## Ca<sub>3</sub>Au<sub>4</sub>Sn<sub>4</sub> intermetallic (space group Immm, no. 71), Sn-119 Mossbauer data
DFT (r2SCAN) results
isomer shift against CaSnO3 or SnO2 (Sn): 2.11 mm/s
quadrupole splitting (Sn): -0.41 mm/s
field gradient Vzz (Sn): 4.65 ×10²¹ V/m²
field gradient's asymmetry (Sn): 0.59

## TiTa<sub>2</sub>Sn intermetallic (space group P4/mmm, no. 123)
DFT (r2SCAN) results
colour CIELAB (L*): 79
colour CIELAB (a*): 4
colour CIELAB (b*): 2
colour CIELAB (C*): 4